TiCoCl6 (R3)
functional: rVV10
ΔEf: -1.39 eV/atom

orthorhombic AgZr2 (#65)
functional: GGA-PBE
ΔEf: 0.05 eV/atom

tetragonal GaAlN2 (#123)
functional: PET-MAD-S 1.6 (machine-learned potential)
ΔEf: -0.82 eV/atom

tetragonal K2TaNbO6 (#123)
functional: GGA-PBE
ΔEf: -2.61 eV/atom